According to HSE06-D3(BJ)//r2SCAN+rVV10, the etch step (*O)2SiF2 + HF(g) + HF(g) → (*O)SiF3 + *OH + HF(g) (HF breaking the Si-O back bond, with a second HF as the proton's relay; once the site has reacted with 1 HF) on OH-terminated a-SiO2, 4.1 OH/nm² (initial bond lengths at one Si site: Si–F 1.57 and 1.58 Å, Si–O 1.59 and 1.61 Å, cell area 1.45 nm²) (remark: not checked against measurements; one patch of a glass that a learned potential made; one site of one small amorphous model; the surface is metastable, as it has a lower form) has an E_coads of both molecules before reaction (negative if bound) of -1.20 eV, an E_rxn, isolated reactants to isolated products of -0.58 eV, an energy of reaction from the isolated reactants to the adsorbed products, without desorption of -1.10 eV and an energy to desorb the gaseous product of 0.53 eV.
At the HSE06-D3(BJ)//r2SCAN+rVV10 level, the etch step (*Ge)(*GeH)(*Si)Si(OH) + H2O(g) + H2O(g) → (*Ge)(*GeH)Si(OH)2 + *SiH + H2O(g) (H2O breaking the Si-Si back bond, with a second H2O as the proton's relay) on Si0.5Ge0.5(100) with each Si–Ge dimer capped by OH at Si and H at Ge, alternating sides along the row (target Si bound before the step to O at 1.66 Å, another Si at 2.36 Å and two Ge neighbours at 2.40 and 2.47 Å, 2.36 Å bond severed, in-plane cell area 1.22 nm²) (remark: not checked against measurements; one random arrangement of the alloy) shows an E_coads (both molecules before reaction, negative when bound) of -1.28 eV, an E(separated products) − E(separated reactants) of -0.41 eV, a reaction energy E_rxn (separated reactants to separated products, best of the sites sampled) of -0.50 eV, a ΔE_rxn from isolated reactants to adsorbed products (before desorption) of -0.89 eV and an E_des of the gaseous product of 0.48 eV.